Simulation summary

bilayer of GaSe-type GaInS2 (S-In-Ga-S from the bottom) on SnS2 with its upper layer shifted 1/6 of the cell's long diagonal from AbC CaaC stacking, sites lettered from the bottom, anions in capitals, strained to a common lattice, AbC AbbA is at 1/3
functional: r2SCAN+rVV10
remark: not checked against measurements
energy relative to AbC AbbA stacking: 43.07 meV per unit cell
interlayer spacing between the facing atomic planes: 3.466 Å
electrostatic potential step (vacuum above minus below): 420.6 mV

bilayer of GaSe-type GaInSe2 (Se-Ga-In-Se from the bottom) on ZrSe2 in AbC BccB stacking, sites lettered from the bottom, anions in capitals, strained to a common lattice
functional: HSE06-D3(BJ) on r2SCAN+rVV10 geometries
remark: not checked against measurements; sensitive to the layer spacing, which this method didn't relax
energy relative to AbC AbbA stacking: 29.28 meV per unit cell

a bilayer of GaSe-type Ga2SeTe (Se-Ga-Ga-Te from the bottom) on SnSe2 with its upper layer shifted 1/6 of the cell's long diagonal from AbC CaaC stacking, sites lettered from the bottom, anions in capitals, strained to a common lattice, AbC AbbA is at 1/3
functional: r2SCAN+rVV10
remark: not checked against measurements
energy relative to AbC AbbA stacking: 53.67 meV per unit cell
interlayer spacing between the facing atomic planes: 3.607 Å
electrostatic potential step (vacuum above minus below): 400.2 mV

parallel bilayer of GaSe-type AlS on PtS2 with its upper layer shifted 7/12 of the cell's long diagonal from AbC CaaC stacking, sites lettered from the bottom, anions in capitals, strained to a common lattice, AbC AbbA is at 1/3
functional: r2SCAN+rVV10
remark: not checked against measurements
energy relative to AbC AbbA stacking: 7.47 meV per unit cell
interlayer spacing between the facing atomic planes: 3.206 Å
electrostatic potential step (vacuum above minus below): 126.1 mV

a parallel bilayer of GaSe-type AlSe on HfSe2 in AbC CaaC stacking, sites lettered from the bottom, anions in capitals, strained to a common lattice
functional: optB86b-vdW
remark: not checked against measurements; sensitive to the choice of valence shells
energy relative to AbC AbbA stacking: 76.10 meV per unit cell
interlayer spacing between the facing atomic planes: 3.735 Å

bilayer of GaSe-type Ga2SSe (S-Ga-Ga-Se from the bottom) on SnS2 with its upper layer shifted 1/6 of the cell's long diagonal from AbC CaaC stacking, sites lettered from the bottom, anions in capitals, strained to a common lattice, AbC AbbA is at 1/3
functional: r2SCAN+rVV10
remark: not checked against measurements
energy relative to AbC AbbA stacking: 44.85 meV per unit cell
interlayer spacing between the facing atomic planes: 3.511 Å
electrostatic potential step (vacuum above minus below): 235.5 mV

bilayer of GaSe-type Ga2SSe (Se-Ga-Ga-S from the bottom) on ZrS2 midway between AbC AbbA and AbC BccB stacking, sites lettered from the bottom, anions in capitals, strained to a common lattice
functional: rev-vdW-DF2
remark: not checked against measurements; sensitive to the choice of valence shells
energy relative to AbC AbbA stacking: 21.48 meV per unit cell
interlayer spacing between the facing atomic planes: 3.184 Å